Q: What does HSE06 give for an O vacancy decorated with NH near the interface of amorphous HfO2 on amorphous In2O3 (0.0 Å into the a-HfO2 from interface 1) (remark: one site in one model; a metastable level; the glass itself may hold the carrier; the passivant doesn't stay bonded at the defect; its depth differs with its charge; this method missed its lab check)?
A: The transition level above valence band of amorphous In2O3 (+2/+1) is 2.01 eV.